Computed values

Calculations on an O vacancy near the interface of a Hf0.5Zr0.5O2 and SiO2 bilayer on Si(001), Hf0.5Zr0.5O2 outermost (0.1 Å into the amorphous Hf0.5Zr0.5O2 from interface 3, the second interface of SiO2 with Hf0.5Zr0.5O2, at a site bonded to 1 Si + 1 Zr, Fermi level at the VBM of Si, against O2 molecules) with HISS (remark: one site in one model; not checked against measurements) yield a ΔEf, charge state +1 of 7.06 eV and a ΔEf, charge state 0 of 6.20 eV.

Calculations on an In atom (neighbours O at 2.06, 2.08, 2.12, 2.54 and 2.54 Å; H at 1.74 Å; nearest metal Zn at 3.03 Å; 1.74 Å from the defect) at interstitial H (charge -1; as H on metal; nearest metals In at 1.7 Å, In at 2.0 Å, Ga at 2.6 Å, Ga at 2.7 Å and Ga at 3.5 Å) in In-Ga-Zn oxide (amorphous, 3:2:1 metal atomic ratio) with HSE06 on r2SCAN geometries (remark: such values missed their lab check, which had only other elements; a learned potential made the glass; usually not the lowest form at this charge) yield a ¹¹⁵In nuclear quadrupole coupling constant (C_Q) of -272 MHz and an asymmetry parameter of the nuclear quadrupole interaction of 0.81.

Calculations on the band of the symmetric Si-Cl stretch of Cl bonded to Si (one mode per cell) at the reacting site after the step SiCl2(g) + Cl* → SiCl3* (at a surface Si atom) on Si(110):Cl (1.3 nm² cell) with rev-vdW-DF2 (remark: the product may have lower forms) yield a harmonic wavenumber of 481 cm-1.

Calculations on an Al atom (in C4H10Al; bonded to 2 C, and to 4 Mo of the surface) of reacted AlEt3 (split into C4H10Al (on Mo) and C2H5 (on Mo)) on bare Mo(110) slab (coverage 0.89 per nm²) with r2SCAN on r2SCAN+rVV10 geometries (remark: other products may be lower) yield an Al Bader charge (ground state) of 1.57 e, a net Bader charge of the core-ionized aluminum atom, core-hole charge included of 0.74 e and a Bader electron gain ΔN of the adsorbate in response to core ionization (overestimates the transferred charge) of 1.54.